Simulation summary

Compound & Symmetry & Case & Method & Remark & Result \\
\hline
gaseous MnEt(CO)4⁺ & - & doublet, cation of: tetracarbonyl(ethyl)manganese & ωB97X-D3(BJ) & - & lowest CO ligand spin population (Hirshfeld) -0.02; max. Hirshfeld spin population per carbonyl ligand 0.06 \\
low-density a-InGaZnO$_4$ (ρ = 4.75 g/cm³) & - & O atom (of a hydroxyl; neighbours Zn at 2.12 Å (which has 4 O), Zn at 2.13 Å (4 O), In at 2.21 Å (6 O); H at 0.996 Å; 1.0 Å from the defect) at interstitial H (charge +1; as a hydroxyl; nearest metals Zn at 2.5 Å, In at 2.6 Å, Zn at 2.6 Å, In at 2.8 Å and In at 3.0 Å), 1 eV broadening, energy scale calibrated to ZnO's measured peak & r2SCAN with a full core hole & such values missed their lab check; a learned potential made the glass & O K-edge absorption onset at a cross section of 0.25 Mb 533.19 eV; O K-edge XAS centroid (528–548 eV) 539.21 eV; energy position of peak 1 of 3 in the O K-edge X-ray absorption near-edge structure 534.0 eV; O K-edge absorption peak energy (2nd of 3 peaks) 537.6 eV; position of the 3rd of 3 oxygen K-edge X-ray absorption peaks 540.3 eV \\
amorphous oxide with a metal composition of In:Ga:Zn = 5:1:6 & - & In atom (bonded to 5 O at 2.10 to 2.22 Å), defect-free, quenched sample 7 & LAK on r2SCAN geometries & such values missed their lab check, which had only other elements; a learned potential made the glass & ¹¹⁵In quadrupole coupling C_Q (eQV_zz/h) 157 MHz \\
monoclinic hafnia & P2$_1$/c & nearest-neighbor H$_{\mathrm{i}}$–S$_{\mathrm{O}}$ pair, charge +3, on the O site with 3 Hf at 2.04 to 2.14 Å & r2SCAN & such values missed their lab check, which had only other elements; the frozen core may make Hf's shifts 10 to 20% too large & ΔE$_B$(Hf 4f) w.r.t. perfect bulk (initial-state approx., 1 atom, 1.8 Å from defect center) 0.71 eV; ΔE$_B$(Hf 4f) w.r.t. perfect bulk (initial-state approx., 1 atom, 2.8 Å from defect center) 0.76 eV; ΔE$_B$(Hf 4f) w.r.t. perfect bulk (initial-state approx., 1 atom, 2.9 Å from defect center) 0.77 eV; ΔE$_B$(Hf 4f) w.r.t. perfect bulk (initial-state approx., 1 atom, 3.3 Å from defect center) 0.67 eV; initial-state E$_B$(defective) − E$_B$(pristine) for Hf 4f, averaged over 2 atoms 3.5 Å from the defect center 0.77 eV \\
CH$_3$CH$_2$OH(ads) → CH$_3$CH$_2$O(ads) + H(ads) on MeCp-covered Ir(111) (1.9 MeCp/nm²) & - & 1.61 nm² cell & harmonic transition-state theory on rev-vdW-DF2 & this method missed its lab check on clean surfaces' barriers & log10 of the forward rate coefficient in s⁻¹ at 200 °C 7.5; log10 of the forward rate coefficient in s⁻¹ at 300 °C 8.3; log10 of the forward rate coefficient in s⁻¹ at 400 °C 8.9; lg(k$_{rev}$/s⁻¹) at 300 °C, site-normalised, unit coverages 8.6 \\
a single Pb adatom on Pd(111) & - & - & PBEsol & the same calculation in r2SCAN+rVV10 missed its lab check on metal adatoms & adatom adsorption energy, E$_{ads}$ = E(slab+atom) − E(slab) − E(atom) -4.962 eV \\
a free-standing (111) film of 6 cation layers cut from polar orthorhombic (Pca21) ZrO2 & - & polar axis c, with 1 × (OH⁻ added on the positive face and H⁺ added on the negative face), doped with 2 Gd for Zr and 1 O vacancy per 46 Å² cell, dopants in the outermost cation layer at the polarization's negative face & r2SCAN+rVV10 & not checked against measurements; includes a lasting rearrangement of the host & dopant-induced mean bond-vector change of cation layer 1 (layers counted from the polarization's positive face) 0.00 Å; dopant-induced mean bond-vector change of cation layer 2 (layers counted from the polarization's positive face) 0.00 Å; dopant-induced mean bond-vector change of cation layer 3 (layers counted from the polarization's positive face) 0.01 Å; dopant-induced mean bond-vector change of cation layer 4 (layers counted from the polarization's positive face) 0.02 Å; dopant-induced mean bond-vector change of cation layer 5 (layers counted from the polarization's positive face) 0.11 Å; dopant-induced mean bond-vector change of cation layer 6 (layers counted from the polarization's positive face) 0.64 Å \\
indium zinc oxide (amorphous, 1 In per 3 Zn) & - & O atom (bonded to 2 In and 1 Zn; 3.10 Å from the defect) at an O vacancy (charge 0; the missing O was bonded to 1 In and 3 Zn; nearest metals Zn at 1.6 Å, Zn at 1.8 Å, Zn at 1.8 Å, In at 2.6 Å and Zn at 3.1 Å) & r2SCAN & such values missed their lab check; a learned potential made the glass & C_Q (e²qQ/h) of ¹⁷O 6.17 MHz; EFG tensor asymmetry 0.81 \\
tetragonal (P42/nmc) Hf0.75Zr0.25O2 with Ge on 6.25% of the cation sites & - & stress-free, one quasi-random Hf23Zr7Ge2O64 cell & r2SCAN & not checked against measurements; the tetragonal cell is distorted, and is tetragonal only on average; the cell is held, and may deform if free & tr(ε$_∞$)/3 4.75 \\
α-aluminum oxide & R$\bar{3}$c & Ni$_{\mathrm{Al}}$ center, charge 0, spin 1/2, about C1 symmetry, nucleus: Ni with 6 O at 1.87 to 2.01 Å, part of the defect and with the most spin & DD-PBE0 on HSE06 geometries & not checked against measurements & C$_Q$(⁶¹Ni) 60.3 MHz \\
the third transition state in the aqueous cleavage of the Ge-O bond of Ge(OGeH3)(OH)2-OGeH3 (a cluster model of GeO2) by HF2⁻ & - & 3 further explicit waters, etchant at 1 mol/L, associative path; at this point: Ge-O breaks & B3LYP-D4/C-PCM & - & Ge–O(leaving group) distance 2.767 Å; absolute value of the imaginary frequency 75 1/cm \\
gallium zinc oxide (amorphous, 1 Ga per 2 Zn) & - & 20 non-hydroxyl O atoms (those within 4 Å of the defect) at an O vacancy holding two H (charge +2; as one H on metal and a hydroxyl; the missing O was bonded to 2 Ga and 1 Zn; nearest metals Ga at 1.9 Å, Ga at 1.9 Å, Ga at 2.9 Å, Zn at 3.0 Å and Zn at 3.3 Å) & r2SCAN & not checked against measurements; a learned potential made the glass; without the cell's charged background, about 0.2 eV higher per unit of positive charge & mean initial-state O 1s core-level shift (CLS) in binding energy vs. the same atoms without the defect 0.16 eV \\
amorphous oxide with a metal composition of In:Ga:Zn = 2:1:2 & - & Ga atom (bonded to 4 O; 3.49 Å from the defect) at an O vacancy with one H 2.3 Å away (charge -1; as H on metal; the missing O was bonded to 2 In and 1 Zn; the metals nearest to the vacant site are In at 1.6 Å, In at 1.8 Å, Zn at 2.3 Å, Zn at 2.8 Å and Zn at 3.3 Å) & LAK on r2SCAN geometries & such values missed their lab check; a learned potential made the glass; metals trap two of the electrons, and in HSE06 such forms are almost never as stable as charge +1 & nuclear quadrupole coupling constant C_Q of ⁷¹Ga 16.9 MHz \\
the reaction SiH2I2* → SiH2I* + I* on Si-terminated tetragonal WSi2(112) precovered with 4.8 CH3 per nm² & - & 1.24 nm² cell & harmonic transition-state theory on r2SCAN+rVV10//rev-vdW-DF2 & the same calculation in rev-vdW-DF2 missed its lab check on clean surfaces' barriers; the barrier may be too high, as the path starts above the reactants' lowest state; the surface itself rearranges; the layer rearranges into a higher form than its reference, and a lower one may exist & log10 of the forward rate coefficient in s⁻¹ at 200 °C -2.8; log10 of the forward rate coefficient in s⁻¹ at 300 °C -0.2; log10 of the forward rate coefficient in s⁻¹ at 400 °C 1.6; log10 of the reactive sticking probability at 300 °C, assuming no blocking by the layer -14.3 \\
free-standing α-Al$_2$O$_3$(0001) thin film (corundum, R$\bar{3}$c, 7 cation layers) & - & indexed on a 4.8 × 4.8 × 13.0 Å cell, 2×2 cell, bare, doped with 2 Ca for Al and 1 O vacancy per 78 Å² cell, dopants in the outermost cation layer & r2SCAN+rVV10 & not checked against measurements & average ECN of Ca 5.25; mean distance from Ca to its bonded neighbours 2.426 Å; average Bader charge on the calcium atoms 1.64 e; minimum Ca–Ca separation 5.24 Å; nearest oxygen vacancy–calcium distance 1.88 Å; average change in bond vectors far from the dopants 0.01 Å \\
an extra F atom in amorphous Ta50Si20N30 & - & in one cell, at the most stable site, with nearby atoms Ta 2.15, Ta 2.27, Ta 2.28, Ta 2.45 Å away & r2SCAN & a most stable site has a host atom moved to another place, and a lower one may have been missed; a learned potential made the glass & Bader charge Q$_B$ of fluorine -0.82 e; F partial volume (approx.) 6.2 Å^3; largest single-atom displacement in the host matrix (species: N) 2.75 Å \\
bare (110) face of InP & - & C atom (in CH3; bonded to 3 H, and to In of the surface) of the adsorbed product of the step AlMe3 → AlMe2* + Me*, coverage 0.68 per nm² & HSE06 ΔSCF on r2SCAN+rVV10 geometries & its lab check passed, but had no case like this; the product may have lower forms & BE(C 1s) relative to E$_{vac}$ of the surface prior to adsorption (single-line experimental calibration) 287.83 eV \\
3-atom Fe nucleus on a Cu(100) substrate & - & lowest heaped or upright form & r2SCAN+rVV10 & - & smallest Fe-Fe separation within the cluster 2.26 Å; shortest bond length to surface Cu 2.44 Å; cluster net charge from Bader analysis 0.52 e; net spin magnetisation of the cluster by Hirshfeld partitioning 9.7 Bohr magnetons; cluster–support adhesion energy, E$_{adh}$ (gas-phase cluster fixed in the adsorbed geometry as reference, positive for binding) 5.37 eV \\
Au atom inserted into amorphous SiO$_2$ & - & mean over cells' lowest sites & r2SCAN+rVV10 on r2SCAN geometries & not checked against measurements; a learned potential made the glass; charge or spin leaves the guest in some cells; an electronic state is unsure; inside a band & triple donor level (+3/+2) above E$_v$ -1.16 eV \\
HfO$_2$ + 6.25 at.% Ba + 6.25 at.% Mo (cation basis), orthorhombic Pbca, antipolar & - & stress-free, one quasi-random Hf28Ba2Mo2O64 cell & r2SCAN+rVV10 & - & volume per cation 33.74 Å^3 \\
RhF$_6$ + SiH$_3$N(CH$_3$)$_2$ → Rh(N(CH$_3$)$_2$)F$_5$ + SiH$_3$F (ligand exchange, gas phase) & - & - & ωB97X-D3(BJ) & spin-contaminated & d(Rh–N) of the new bond in the first product 1.96 Å; first-product Mayer bond order for the newly created Rh–N bond 0.70; Hirshfeld charge q(Rh) in the first product 0.86 e \\
H$_2$F$_3$⁻ attack on the Si-O bond of Si(OH)$_2$-O in the Si(OH)$_2$O(SiH$_2$O)$_4$ ring, a cluster model of SiO$_2$, in water & - & 3 further explicit waters, etchant at 1 mol/L, associative path & r2SCAN-D4/SMD//B3LYP-D4 & this method missed its lab check & overall free-energy barrier ΔG‡ (25 °C, largest climb from the reactants or any earlier minimum) 33.1 kJ mol⁻¹; log₁₀(k$_{TST}$/s⁻¹) per bond (25 °C, [etchant] = 1 M) 7.0 \\
reaction HI* → H* + I* on Si-terminated MnP-type RhSi(011) (axes b < a < c) precovered with 8.8 I per nm² & - & 1.58 nm² cell & harmonic transition-state theory on rev-vdW-DF2 & this method missed its lab check on clean surfaces' barriers; the layer rearranges into a higher form than its reference, and a lower one may exist; the barrier may be too high, as the path starts above the reactants' lowest state; the barrier may be too low, as DFT didn't follow the whole path & lg(k$_{rev}$/s⁻¹) at 300 °C, site-normalised, unit coverages 4.5 \\
4H-silicon carbide & - & nearest-neighbor H$_{\mathrm{i}}$–As$_{\mathrm{Si}}$ pair, on the quasi-cubic site of Si, net spin 0 μB at charge +2 and 1 μB at charge +1, in a metastable form at charge +2 & HSE06 & one charge is never the lowest (negative U); the pair isn't bound at some charges; from an extrapolated curve; such values missed their lab check & relaxation energy in charge state +1, from the equilibrium geometry of charge state +2 2.66 eV \\
an adatom of Al on free-standing monolayer GeS (puckered) & - & - & HSE06 & the same atoms are lower as another defect; such sites, shapes and spins missed their lab check & total spin magnetisation (q = +2) 1 Bohr magnetons; distance from Al to the nearest S atom, charge state q = +2 2.34 Å; elevation of the aluminum atom above the sheet's outer plane of atoms with charge +2 0.96 Å; Bader (QTAIM) charge of the Al atom, q = +2 1.53 e; total spin magnetisation (q = +1) 0.0 Bohr magnetons; distance from Al to the nearest S atom, charge state q = +1 2.47 Å \\
substrate-free cubic CeO$_2$ film (Fm-3m fluorite phase, (111) orientation, 5 cation layers) & - & with 3 HCl taken up on each face per 51 Å² cell & r2SCAN on r2SCAN+rVV10 geometries & not checked against measurements & E$_{surf}$ (mean of both faces, relative to the crystal and free HCl at 0 K) -0.15 J/m2; energy referenced to the cubic fluorite bulk (Fm-3m) and gaseous HCl at 0 K -47.5 meV per cation; ΔE$_{ads}$ per HCl vs. the bare slab (exothermic if negative) -1.053 eV \\
clean Si(001)-2×1 & - & band of the antisymmetric N-H stretch of NH2 bonded to Ge (one mode per cell) at the reacting site after the step NH3(g) → NH2* + H* (at neighbouring atoms of two dimers in one row (bare Ge and bare Ge)), 2.4 nm² cell & r2SCAN+rVV10 & not checked against measurements; the product may have lower forms & infrared band strength per cell for out-of-plane polarisation 2.2 km/mol \\
transition state in the aqueous cleavage of the B-O bond of [BF3-OSiH3]⁻ (a cluster model of borosilicate glass) by acid hydrolysis with H3O⁺ & - & 3 further explicit waters, etchant at 1 mol/L, direct path with no adduct; at this point: B-O forms, B-O breaks and H transfer & B3LYP-D4/C-PCM & - & B–O(leaving group) distance 2.473 Å; absolute value of the imaginary frequency 154 1/cm; B···O distance for the bond being formed 2.394 Å; ∠(incoming group···central atom–leaving group) 175 deg \\
baddeleyite (zirconium dioxide) & - & Y$_{\mathrm{Zr}}$ center, charge 0, spin 1/2, about C1 symmetry, nucleus: Zr with 7 O at 2.05 to 2.25 Å, 2.17 Å from the atom with the most spin & DD-PBE0 on HSE06 geometries & a lower, rearranged state exists & ⁹¹Zr quadrupole coupling constant C$_Q$ 17.1 MHz; spin density integrated over the atom's Voronoi cell -0.015 electrons \\
Al(111) (clean surface) & - & surface Al atom (bonded to 7 Al, and to Cl and W of the adsorbate; 0.3 Å above the adsorbate-free surface's top heavy atom) beside intact adsorbed WCl5, coverage 0.91 per nm² & PBEsol ΔSCF on r2SCAN+rVV10 geometries & its lab check passed, but had no case like this; may be in another magnetic state & BE(Al 2p3/2) relative to the Fermi edge with single-line experimental calibration 73.06 eV; Al 2p3/2 core-level shift with respect to the substrate line 0.42 eV \\
niobium disilicide & P6$_2$22 & Bi$_{\mathrm{Nb}}$ center, rich limits set by the pure elements or spontaneous vacancies, ignoring other compounds & PBEsol on r2SCAN geometries & not checked against measurements & heat of solution of bulk bismuth at the Nb-rich limit 6.18 eV; heat of solution of bulk bismuth at the Si-rich limit 4.20 eV \\
Mo(110) (clean) & - & band of the in-plane vibration of H bonded to three Mo (mixed with the up-and-down vibration of H bonded to three Mo; the 3rd highest in wavenumber of 3 such; one mode per cell) at the reacting site after the step SiH2* → SiH* + H* (earlier: SiH4 dissociates at its bond to H, then the fragment gives H to the face), 1.1 nm² cell & PBEsol & not checked against measurements; the product may have lower forms & infrared band strength per cell for out-of-plane polarisation 0.4 km/mol \\